DFT results

* tetragonal Pb2ZrTiO6 (space group P4mm), Sb replacing Pb (site 2 of 2), substituted fraction x = 1/6: PBEsol unit cell dimension a 4.004 angstrom, unit-cell edge length c 8.405 angstrom, average nearest-neighbor distance at the 4-coordinate dopant site 2.176 angstrom, relative change in mean atomic volume 0.456 %